When a free-standing (101) film of 6 cation layers cut from tetragonal (P42/nmc) ZrO2 (indexed on a 3.6 × 3.6 × 5.2 Å cell, bare, doped with 1 Ca for Zr and 1 O vacancy per 45 Å² cell, dopants in the second cation layer) is calculated with one-shot HSE06 on r2SCAN+rVV10 orbitals and geometries (remark: not checked against measurements), the E_sol per Ca (rocksalt CaO → monoclinic ZrO2) is -0.875 eV per Ca.